{"compound": "zinc-blende GaAs", "space_group": "F-43m", "system": "Zn on Ga's site next to a vacancy of As, charge +1, spin 1/2, about Cs symmetry, nucleus: Ga with 4 As at 2.45 to 2.47 Å, 4.03 Å from the atom with the most spin, mean of 2 alike", "method": "r2SCAN on HSE06 geometries", "remark": "this charge is never the stable one; the isotropic part lacks core polarization; in a test radical the isotropic part was over 25% off the all-electron value", "Fermi contact term for ⁶⁹Ga [MHz]": 55.8, "anisotropic part (A∥ − a_iso)/2 of the ⁶⁹Ga hyperfine interaction [MHz]": 4.73}
{"compound": "Y monomer on Pt(111)", "method": "transition-state theory on PBEsol with r2SCAN+rVV10's prefactor", "remark": "the same calculation in r2SCAN+rVV10 missed its lab check on barriers", "adatom hop rate per path along the easy diffusion direction at 25 °C [s⁻¹]": 4.6e+09, "adatom hop rate per path along the easy diffusion direction at 100 °C [s⁻¹]": 1.6e+10, "adatom hop rate per path along the easy diffusion direction at 250 °C [s⁻¹]": 6.3e+10}
{"compound": "Bi at the Σ9 (114)[1-10] symmetric tilt grain boundary in fcc Cu", "system": "substituting on the most open Cu site, one solute atom per 1.08 nm²", "method": "r2SCAN", "remark": "this method missed its lab check", "impurity segregation energy with respect to the substitutional position in bulk Cu (negative = attractive) [eV]": -0.97}
{"compound": "a-In–Ga–Zn–O with cation ratio In:Ga:Zn = 3:2:1", "system": "H atom (neighbours Zn at 1.71 Å (which has 4 O), Zn at 1.76 Å (4 O); nearest O at 2.55 and 2.62 Å) at an O vacancy with one H 2.9 Å away (charge -1; as H on metal; the missing O was bonded to 1 In, 1 Ga and 2 Zn; the metals nearest to the vacant site are Ga at 1.7 Å, In at 1.9 Å, Zn at 2.2 Å, Zn at 2.3 Å and In at 3.6 Å)", "method": "r2SCAN", "remark": "such values missed their lab check, which had only other elements; a learned potential made the glass; it may ionize in a larger cell; metals trap two of the electrons, and in HSE06 such forms are almost never as stable as charge +1", "C_Q(²H) [MHz]": 0.061, "EFG asymmetry parameter η": 0.14}
{"compound": "initially bare 4H-SiC(11-20), after adsorbing 3.7 H per nm²", "system": "reaction H(g) → H(surface), 1.07 nm² cell", "method": "r2SCAN+rVV10", "remark": "this method missed its lab check on metals", "mean reaction energy between zero coverage and this coverage [eV]": -3.62}
{"compound": "Ge (Fd-3m) doped with 0.781 at.% substitutional V (3.4×10²⁰ cm⁻³)", "system": "periodic arrangement of neutral dopant atoms, undoped bulk r2SCAN cell dimensions, without spin-orbit coupling, E_CBM evaluated at L", "method": "r2SCAN", "remark": "not checked against measurements", "EF depth below EV (undoped host in the RBA, same hole density p) [eV]": 0.214, "density of states at EF with the host bands unperturbed and EF shifted to give the same hole concentration [per eV per cm³]": 2.6e+21}
{"compound": "amorphous GaZnO_x (Ga/Zn = 5/1)", "system": "Ga atom (bonded to 4 O and 1 H; to 4 O without the defect; 1.71 Å from the defect) at interstitial H (charge -1; as H on metal; nearest metals Ga at 1.6 Å, Ga at 1.7 Å, Ga at 2.8 Å, Ga at 3.0 Å and Ga at 3.1 Å)", "method": "r2SCAN", "remark": "such values missed their lab check; a learned potential made the glass; usually not the lowest form at this charge", "⁷¹Ga C_Q [MHz]": 17.6, "EFG asymmetry parameter η": 0.75}
{"compound": "ZrO2:In (Pca2₁, 6.25% cation-site substitution, 1.56% of O sites vacant for charge balance)", "system": "(001) layer under equibiaxial strain of 0%, one Zr30In2O63 special quasi-random cell, domain-wall-free polarization reversal through the tetragonal phase", "method": "r2SCAN", "remark": "the same calculation in r2SCAN+rVV10 missed its lab check; real films switch at far lower fields", "intrinsic coercive field from max. dE/dP along the path, forward switching [MV/cm]": 7.8, "Ec (intrinsic, max. path slope, backward) [MV/cm]": 8.7}
{"compound": "Mo diffusion along the coincidence interface of Ru(0001) with Si-terminated 3C-SiC(111)", "system": "matched at 4:3 surface cells, rotated by 30°, SiC strained by 1.4% and 1.4%", "method": "RPBE", "remark": "the same calculation in r2SCAN missed its lab check; an idealized interface", "E(substitutional Mo) − E(most stable Mo state there) [eV]": 0.00, "substitutional molybdenum–ruthenium vacancy pair energy relative to the most stable molybdenum state there [eV]": 1.91}
{"compound": "sapphire (Al2O3)", "system": "nearest-neighbor Hf_Al–F_O pair, charge +1, spin 1/2, about C1 symmetry, nucleus: Al with 6 O at 1.84 to 2.00 Å, 3.61 Å from the atom with the most spin", "method": "r2SCAN on HSE06 geometries", "remark": "the isotropic part lacks core polarization", "²⁷Al Fermi contact coupling A_iso [MHz]": 18.3, "²⁷Al anisotropic hyperfine constant b (A∥ = a + 2b) [MHz]": 0.96}
{"compound": "gas-phase ligand exchange Hf(N(CH3)2)4 + Zn(C2H5)2 → Hf(N(CH3)2)3(C2H5) + Zn(N(CH3)2)(C2H5)", "method": "PBE0-D3(BJ)//ωB97X-D3(BJ)", "remark": "not checked against measurements", "ΔH of reaction at 298 K [kJ mol⁻¹]": 70.7}
{"compound": "carbon at an interstitial site near the interface of nitrided SiO2 with the polar basal faces of 4H-SiC", "system": "1.8 Å into the amorphous SiO2 from interface 1, the Si face, (0001), of 4H-SiC against nitrided SiO2, bonded to 1 C + 1 H at charge +2, bonded to 1 C + 2 Si at charge -2", "method": "HSE06", "remark": "one site in one model; the defect moves or rebonds away from this site", "integrated spin density in charge state 0 [μB]": 0.00, "shortest bond length of the C atom, to C, charge state 0 [Å]": 1.214, "IAO partial charge on C (charge state 0) [e]": -0.31}
{"compound": "a free-standing (110) film of 4 cation layers cut from rutile (P42/mnm) TiO2", "system": "2×1 cell, with 1 × (O replaced by 2 Cl) on each face per 38 Å² cell", "method": "LDA on r2SCAN+rVV10 geometries", "remark": "not checked against measurements; these methods wrongly put other TiO2 phases below rutile", "ΔE vs. bulk rutile (P42/mnm) and free HCl, H2O, 0 K [meV per cation]": 112.4}
{"compound": "amorphous In-Ga oxide (In:Ga = 1:1)", "system": "O atom (bonded to 2 In and 2 Ga; 3.78 Å from the defect) at interstitial H (charge +1; as a hydroxyl; nearest metals Ga at 2.3 Å, Ga at 2.4 Å, Ga at 2.7 Å, Ga at 2.8 Å and In at 2.9 Å)", "method": "r2SCAN", "remark": "not checked against measurements; a learned potential made the glass; without the cell's charged background, about 0.2 eV higher per unit of positive charge; with the core hole its sign may differ", "initial-state O 1s core-level shift (CLS) from the mean O binding energy in the defect-free film [eV]": 1.09, "initial-state chemical shift of the O 1s XPS binding energy from the same atom's defect-free value [eV]": 0.25}
{"compound": "C on Ga's site near the interface of Si3N4 on the polar faces of GaN", "system": "0.5 Å into the GaN from interface 1, the Ga face, (0001), of GaN against Si3N4", "method": "HISS", "remark": "one site in one model; one charge is only metastable; includes a wider rearrangement of the stack; the same calculation in HSE06 missed its lab check", "thermodynamic charge-state transition energy (-1/-2) from the valence band top of GaN [eV]": 4.37, "thermodynamic charge-state transition energy (-1/-3) from the valence band top of GaN [eV]": 4.44, "thermodynamic charge-state transition energy (-2/-3) from the valence band top of GaN [eV]": 4.51}
{"compound": "beta-Si3N4", "system": "Os_Si, charge +1, spin 1/2, about Cs symmetry, nucleus: N with 2 Si at 1.73 to 1.75 Å and 1 Os at 1.88 Å, 1.88 Å from the atom with the most spin, mean of 2 alike", "method": "PBEsol on HSE06 geometries", "remark": "the sign means little, as η is near 1", "e²Qq/h (¹⁴N) [MHz]": -1.34}